Simulation summary

Calculations on orthorhombic InBa3As3 in No. 62 with r²SCAN+rVV10 yield an electron effective mass along b of 0.17 m_e, an electron effective mass along [100] of 1.3 m_e and an effective electron mass in the c direction of 1.6 m_e.
Calculations on In2CrF6 in P-1 with r²SCAN+U yield a me* (9° from [111]) of 0.63 m_e, a me* (8° from [10−1]) of 1.6 m_e and a me* at 20° from the (010) plane normal of 4.7 m_e.
With r2SCAN, we obtain for trigonal AuAcAsH in No. 156 a conduction-band effective mass parallel to the ab plane of 0.34 m_e and an effective electron mass in the c direction of 0.44 m_e.
With r²SCAN+rVV10, we obtain for orthorhombic AlKSb4 in No. 62 an electron effective mass along b of 0.088 m_e, an electron effective mass along [100] of 0.13 m_e and an effective electron mass in the c direction of 3.5 m_e.
Calculations on rhombohedral ZrH2Te in No. 160 with r2SCAN yield a conduction-band effective mass parallel to the ab plane of 0.34 m_e and an effective electron mass in the c direction of 0.39 m_e.
Calculations on monoclinic KCaN3H6 in No. 14 with r2SCAN yield an electron mass 7° off the ab-plane normal of 0.44 m_e, an electron effective mass along b of 0.52 m_e and an effective mass of electrons at an angle of 7° to the crystallographic a axis of 0.53 m_e.
Calculations on monoclinic OsC3O3Cl2 in No. 12 with r²SCAN+rVV10 yield an effective mass of electrons at an angle of 6° to the crystallographic a axis of 1.6 m_e, an electron effective mass along b of 6.9 m_e and an electron mass 6° off the ab-plane normal of 6.9 m_e.
With r²SCAN+rVV10, we obtain for NiC2N2H4S4 in P21/c a me* (10° from [101]) of 3.9 m_e, a me* (7° from [10−1]) of 5.2 m_e and an electron effective mass along b of 8.8 m_e.
Calculations on triclinic C20H20N2NiO10 in No. 2 with r²SCAN+rVV10 yield an effective mass of electrons at an angle of 10° to the crystallographic a axis of 2.7 m_e, a me* at 17° from the (010) plane normal of 9.5 m_e and a me* (23° from [1−11]) of 32 m_e.
Calculations on Na2BeSe2 in Ibam with r2SCAN yield an electron effective mass along [100] of 0.25 m_e, an effective electron mass in the c direction of 0.26 m_e and an electron effective mass along b of 0.26 m_e.
With r²SCAN+rVV10, we obtain for triclinic C18H16N14O2Zn in No. 2 a me* (18° from [011]) of 1.1 m_e, an effective mass of electrons at an angle of 2° to the crystallographic a axis of 5.8 m_e and a me* (18° from [01−1]) of 43 m_e.
Calculations on x-Ca2SiO4 in No. 14 with r2SCAN yield a conduction-band effective mass at 37° from the c axis of 0.50 m_e, a me* at 37° from the (100) plane normal of 0.53 m_e and an electron effective mass along b of 0.55 m_e.
With r²SCAN+rVV10, we obtain for CrPSe3 in Pnma an electron effective mass along b of 0.15 m_e, an electron effective mass along [100] of 2.2 m_e and an effective electron mass in the c direction of 3.2 m_e.
With r²SCAN+rVV10, we obtain for triclinic C20H12ClO2PS in No. 2 an effective mass of electrons at an angle of 19° to the crystallographic a axis of 4.2 m_e and a me* (18° from [10−1]) of 8.3 m_e.
With r²SCAN+rVV10, we obtain for trigonal ScPdKCl6 in No. 149 a conduction-band effective mass parallel to the ab plane of 8.1 m_e.
With r²SCAN+rVV10, we obtain for triclinic C15H16N4O in No. 2 an effective mass of electrons at an angle of 9° to the crystallographic b axis of 4.2 m_e and a me* at 13° from the (100) plane normal of 16 m_e.
With r²SCAN+U+rVV10, we obtain for monoclinic VNaCl4 in No. 15 an effective mass of electrons at an angle of 7° to the crystallographic a axis of 2.7 m_e, an electron effective mass along b of 12 m_e and an electron mass 7° off the ab-plane normal of 16 m_e.
With r2SCAN, we obtain for rhombohedral TlPF6 in No. 166 a conduction-band effective mass parallel to the ab plane of 0.86 m_e and an effective electron mass in the c direction of 1.0 m_e.
Calculations on monoclinic TlLi4SbO6 in No. 5 with r2SCAN yield an electron effective mass along b of 0.43 m_e, an effective mass of electrons at an angle of 7° to the crystallographic a axis of 0.47 m_e and an electron mass 7° off the ab-plane normal of 0.57 m_e.
With r2SCAN, we obtain for monoclinic ordered Ta0.5Nb0.5O2 in No. 12 an electron effective mass along b of 0.92 m_e, a [10−1]-direction electron mass of 1.1 m_e and an electron mass 22° off the ab-plane normal of 3.6 m_e.
With r2SCAN, we obtain for MgBeS2 in I-42d a conduction-band effective mass parallel to the ab plane of 0.39 m_e and an effective electron mass in the c direction of 0.49 m_e.
Calculations on monoclinic CoPO4 in No. 14 with r²SCAN+U yield a me* at 20° from the (100) plane normal of 3.0 m_e and an electron effective mass along b of 43 m_e.
With r2SCAN, we obtain for rhombohedral PdMgSr3O6 in No. 167 a conduction-band effective mass parallel to the ab plane of 7.4 m_e and an effective electron mass in the c direction of 8.0 m_e.
With r²SCAN+rVV10, we obtain for triclinic C4H9NaO7 in No. 2 a me* (4° from [110]) of 2.0 m_e and a me* (2° from [1−10]) of 4.0 m_e.
Calculations on rhombohedral NpRbSe2 in No. 166 with r²SCAN+rVV10 yield a conduction-band effective mass parallel to the ab plane of 0.42 m_e and an effective electron mass in the c direction of 0.73 m_e.
Calculations on monoclinic ZnSrF4 in No. 14 with r2SCAN yield a conduction-band effective mass at 5° from the c axis of 0.56 m_e and an electron mass transverse to that direction of 0.54 m_e.
Calculations on GaSi3C3N in Pm with r2SCAN yield an electron mass 7° off the ab-plane normal of 0.40 m_e, an electron effective mass along b of 0.41 m_e and an effective mass of electrons at an angle of 7° to the crystallographic a axis of 0.52 m_e.
Calculations on monoclinic K2N2Se in No. 15 with r²SCAN+rVV10 yield a me* (10° from [10−1]) of 1.2 m_e, an electron effective mass along b of 1.6 m_e and a me* (10° from [101]) of 1.6 m_e.
With r²SCAN+rVV10, we obtain for Tl2TiBr2Cl4 in C2/m a me* at 2° from the (100) plane normal of 1.4 m_e, an electron effective mass along b of 2.9 m_e and a conduction-band effective mass at 2° from the c axis of 2.9 m_e.
With r2SCAN, we obtain for monoclinic Hg7Ag2P8Br6 in No. 12 an electron effective mass along b of 0.37 m_e, an electron mass 14° off the ab-plane normal of 0.47 m_e and an effective mass of electrons at an angle of 14° to the crystallographic a axis of 2.5 m_e.
Calculations on C7H10N2O6 in P21 with r²SCAN+rVV10 yield an effective mass of electrons at an angle of 18° to the crystallographic a axis of 3.5 m_e, an electron mass 18° off the ab-plane normal of 16 m_e and an electron effective mass along b of 20 m_e.
With r²SCAN+rVV10, we obtain for monoclinic PbSbS2Cl in No. 11 an electron effective mass along b of 0.12 m_e, an effective mass of electrons at an angle of 8° to the crystallographic a axis of 2.1 m_e and an electron mass 8° off the ab-plane normal of 4.4 m_e.